First-principles data

Calculations on As1 Ba4 Hg1 P3 Zn1 in P1, No. 1 with SevenNet-0 (machine-learned potential) yield a vt (polycrystal) of 1.644 km s⁻¹ and an elastic Debye temperature θD of 171.4 K. Calculations on Ir-site Ag in Ir1 Mn1 Pt2 in P4/mmm, No. 123 (1 in every 8 substituted) with HISS yield a density of electronic states g(E) within roughly 0.4 eV on either side of the Fermi level of 0.473 states/eV per atom, a spin polarisation near the Fermi level of 0.77 %, a cell spin magnetic moment of 1.686 Bohr magnetons and a largest on-site spin moment of 4.448 Bohr magnetons.